Calculated properties

MACE-MPA-0 (machine-learned potential) predicts that Ce2Rh3Al (R-3m) (remark: without LO-TO splitting) has a top zone-centre optical mode of 311 cm^-1.
PET-OMat-S (machine-learned potential) predicts that Y2Mn3CoSi4 (P-4m2) (remark: without LO-TO splitting) has a top zone-centre optical mode of 402 cm^-1.